First-principles data

| Crystal | Symmetry | System | Functional | Remark | Electron effective mass [m_e] |
|---|---|---|---|---|---|
| C6H8O4 | P1 | - | r²SCAN+D3(BJ) | doubtful | 2.57 |
| TiMgBr6 | #148 | - | DFT-PBEsol | - | 1.97 |
| Zn4CdMgSe6 | #8 | - | DFT (r2SCAN) | - | 0.14 |
| Pb2FeC6N6 | #147 | - | rVV10 | - | 1.56 |
| Sr2ScTaO6 | P4/mmm | on the lattice of Ba2ScTaO6 | DFT (r2SCAN) | doubtful | 0.48 |
| SrGeF | R-3m | +4.5% shear strain between [1-100] and [11-20] | MGGAC | - | 0.33 |
| AgC6F5 | #63 | +3.38% shear, axes [001] and [100] | r²SCAN+D3(BJ) | - | 1.41 |
| Sr4SeTe3 | #65 | uniaxially strained by -1.2% along [100] | DFT (r2SCAN) | doubtful | 0.36 |
| Pb2AlNbO6 | Fm-3m | on the lattice of Ba2AlNbO6 | hybrid DFT (HSE06) | doubtful | 0.59 |
| Ga2CdZnCu2S6 | #1 | biaxially strained by +1.2% in the (001) plane | r²SCAN+D3(BJ) | - | 0.16 |
| tetragonal TiCaO3 perovskite | - | uniaxially strained by +1.5% along [110] | DFT (r2SCAN) | doubtful | 0.83 |
| GaAgSO | #7 | P1 site ordering, fraction of unlike pairs = 50% | DFT (r2SCAN) | - | 0.19 |
| C4Br4S3 | #2 | lattice fixed to that of C4Cl4S3 | HSE06+D3(BJ) | - | 1.38 |
| K2NiF4-type TiSr2O4 | - | uniaxially strained by +1.5% along [110] | DFT-PBEsol | doubtful | 0.60 |
| C14H26PdO6 | P-1 | - | DFT (r2SCAN) | doubtful | 5.56 |
| NbScO4 | #65 | uniaxially strained by +1.6% along [100] | DFT (LDA) | - | 0.80 |
| C15H7Cl2N4O2 | #14 | under an applied pressure of 1 GPa | r²SCAN+D3(BJ) | - | 0.83 |
| YCoZn4 | F-43m | - | WC | - | 0.90 |
| ZnCdMg2S4 | #1 | - | DFT (r2SCAN) | - | 0.22 |
| Ag2TeBr6 | #148 | - | rev-vdW-DF2 | doubtful | 0.81 |
| C8H20AuF6N4P | C2/m | at 4 GPa | rVV10 | doubtful | 1.52 |
| GaIn3S4 | #156 | - | PBEsol+D3(BJ) | - | 0.15 |
| CsS3 | P-1 | - | EV93 | - | 2.66 |
| C2H6Hg | #14 | - | DFT (r2SCAN) | - | 0.85 |